Calculated properties

| Crystal | Symmetry | Case | Functional | Remark | Result |
|---|---|---|---|---|---|
| PtWSe3 | P312 | - | r2SCAN+rVV10 | - | atomic volume 20.6 A^3/atom |
| antifluorite magnesium germanide | - | - | r²SCAN | - | atomic volume 21.5 A^3/atom |
| MnTiO3F | Cc | - | r2SCAN+U | not an altermagnet | maximum spin polarization of the current over all directions 0.00 %; max. AM spin splitting 0.00 eV; average altermagnetic spin splitting 0.000 eV |
| TcN | Pm-3m | - | r²SCAN | - | atomic volume 10.8 A^3/atom |
| Y2RuO6 | Pbca | - | r²SCAN | - | calculated E_gap 1.10 eV |
| GdIrO3 | Pnma | - | r²SCAN | the magnetic order is undecided | maximum atomic magnetic moment μ_max 6.83 μ_B; spontaneous magnetization 0.00 T; energy gain of the FM state over the most stable alternative spin configuration -1 meV per magnetic atom |
| Co2ZrGe | Fm-3m | - | r²SCAN | - | net spin moment 0.50 μB per atom |
| Cu2Mg2O3 | Pmn2_1 | - | r²SCAN | - | density 5.43 g/cm³; formation energy ΔEcp relative to the most competing phases 54 meV/atom; atomisation energy per atom 4.68 eV per atom; electronic density of states at the Fermi level N(EF) 0.06 per eV per atom |
| SrMn3O4 | P6_3mc | (21-30) surface plane | r2SCAN+U | perhaps lowered by a distortion | surface formation energy 0.76 J m-2 |
| manganese(III) fluoride | R-3 | (01-15) surface plane | r2SCAN+U | perhaps lowered by a distortion | surface formation energy 0.63 J m-2 |
| antimony phosphate | P4/nmm | - | r2SCAN+rVV10 | - | formation energy per atom -1.93 eV per atom |
| YNiC2 | P4/nmm | - | r²SCAN | - | net spin moment 0.00 μB per atom |